{"compound": "single N adatom on a MoTe2 monolayer", "method": "PBEsol", "remark": "not checked against measurements; the adatom is metastable, as it's lower once it enters or rearranges the surface", "E_ad, free-atom reference (negative for exothermic adsorption) [eV]": -3.570}
{"compound": "single silver adatom on ruthenium (0001) subjected to 3% in-plane biaxial compression", "method": "RPBE", "remark": "the same calculation in r2SCAN+rVV10 missed its lab check on metal adatoms", "E_ad, free-atom reference (negative for exothermic adsorption) [eV]": -2.106}
{"compound": "a single Ga adatom on bare anatase TiO2(101)", "method": "PBEsol", "remark": "the same calculation in r2SCAN+rVV10 missed its lab check on metal adatoms", "E_ad, free-atom reference (negative for exothermic adsorption) [eV]": -2.756}
{"compound": "F adatom on single-layer 1T-HfSe2", "method": "rev-vdW-DF2", "remark": "not checked against measurements", "E_ad, free-atom reference (negative for exothermic adsorption) [eV]": -3.459}